DFT results

diamond cubic Si, substitutional Au dopant next to a Li interstitial defect, charge -2, atom: Au with 4 Si at 2.33 to 2.40 Å and 1 Li at 2.40 Å, part of the defect by PBEsol ΔSCF on r2SCAN geometries (remark: such values missed their lab check, which had only other elements; the reference defect: the ground state's spin is unsure; one k-point can split like atoms by about 0.3 eV; the frozen core may make Au's shifts too large; less sure, as charge may have moved towards the hole) => Au 4f core-level binding energy shift relative to substitutional Au on the Si site in charge state -1 -0.73 eV